Simulation summary

r²SCAN+DMFT at 600 K gives Cr7(PO4)6 (P-1) (double counting: following, kelvin: 600) a proportion of states on the magnetic ions at the poorer edge of the DMFT band gap, defined as 0 if the gap is absent or set by a broad band of 78 %. r²SCAN+DMFT at 600 K with J = 0.2 eV gives Ca$_{5}$Ir$_{3}$O$_{12}$ (calcium iridium oxide) (P$\bar{6}$2m, No. 189) (j: 0.2, double counting: following, bands: r2scan, kelvin: 600) a proportion of states on the magnetic ions at the poorer edge of the DMFT band gap, defined as 0 if the gap is absent or set by a broad band of 0.00 %.